First-principles data

Formula; Symmetry; Theory; Result
ZnGa₂TeS₃; P1; DFT-r2SCAN; atomic volume 23.4 Å3/atom
C₁₄H₁₄ClN₃O; P-1; r2SCAN+rVV10 shifted to the HSE06 gap; "n (λ = 589 nm, E at 43° to a) 1.69; real part of the refractive index at 589 nm with the electric field 23° off the b axis 1.80; n(589 nm) at 34° from c 2.01"
Ba₂SrAl₂As₄; C2/m; r2SCAN+rVV10; "electron effective mass along [010] 0.15 m_e; electron effective mass me* at 4° from c 0.60 m_e; CB effective mass me* at 4° from the a* direction 1.3 m_e"
Rh₂IrPt₂; Immm; DFT-r2SCAN; DOS at the Fermi level 1.31 per eV per atom
CsBaPuCl6; P-31c; r2SCAN+rVV10; volume magnetization μ0M 0.17 T
La₂₁Fe₈C₁₂Sb₇; Fm-3m; DFT-r2SCAN; absolute local spin moment on Fe including SOC 1.71 μB
Ca₄IrO₆; R-3c; DFT-r2SCAN; "main component Vzz of the EFG tensor at O 8.76 ×10²¹ V/m²; asymmetry parameter of the electric field gradient at O 0.14; O quadrupolar coupling magnitude 5.42 MHz; highest-frequency O NQR line 1.62 MHz"
fluor-buergerite (NaFe₃Al₆Si₆O₂₁(BO₃)₃F); -; r2SCAN+U; "width of the fully spin-polarized energy window below the VBM 0.08 eV; opposite-spin CBM relative to the overall CBM 0.08 eV"
PtSnSe; P2₁3; DFT-r2SCAN; "hull distance 7 meV per atom; cohesive energy of the solid 4.46 eV atom⁻¹; ρ 10.34 g/cm3; spin-orbit-corrected formation energy per atom -0.614 eV atom⁻¹"
Y₄NiIr₃; Pmmm; DFT-r2SCAN; "real part of the dielectric constant at a wavelength of 633 nm -6.8; ε″(633 nm) 11"
KMgAuSe₂; Cmme; r2SCAN+rVV10 shifted to the HSE06 gap; "static index of refraction (electronic only) 2.31; optical permittivity ε_opt 5.32; n at 589 nm 2.45; optical anisotropy Δn in the long-wavelength limit 0.060; birefringence at 589 nm 0.037; Abbe number (νd) 12"
Mg₂TiTa₂N₆; C2/m; DFT-r2SCAN; "hull distance 79 meV per atom; cohesive energy of the solid 6.11 eV atom⁻¹; ρ 7.31 g/cm3; spin-orbit-corrected formation energy per atom -1.312 eV atom⁻¹"